DFT results

As3 Cu1 Pb2 (Cc), +1.5% (010) biaxial strain; DFT (r2SCAN); density of states within about 0.4 eV of the Fermi level: 0.233 states/eV per atom; energy relative to the unstrained cell: 3.826 meV/atom; mean in-plane stress, positive in tension: 1.400 GPa
Fe1 Mn1 Nb4 Ta4 (Cmmm); AM05; density of states within about 0.4 eV of the Fermi level: 0.888 states/eV per atom
Al1 In2 Mg1 (F222); TM; density of states within about 0.4 eV of the Fermi level: 0.404 states/eV per atom; energy of mixing from MgIn3 and MgAl3 in the I4/mmm structure: 61.20 meV/atom
LaYNb4Ru6 (I4/mmm); DFT (r2SCAN); density of states within about 0.4 eV of the Fermi level: 0.640 states/eV per atom; highest zone-centre vibration of the computed cell: 260.4 cm⁻¹; energy of mixing from YNb2Ru3 and LaNb2Ru3 in the P4/mmm structure: 17.45 meV/atom